First-principles data

## a Si dangling bond (backed by three Si) with added Br near the interface of SiO2 on Si0.75Ge0.25(001) strained to Si, 0.8 Å into the Si0.75Ge0.25 from interface 2
r²SCAN results
remark: one site in one model; the site was built around H, so may be tight; a lower structure may be missing; not checked against measurements
energy change upon passivation, with atoms supplied by or released as Br2 molecules and the Fermi energy at the center of the Si0.75Ge0.25 bandgap (negative when exothermic): -1.42 eV
reaction energy of passivation by HBr with 1/2 H2 released (negative if exothermic), EF at mid-gap of Si0.75Ge0.25: -0.89 eV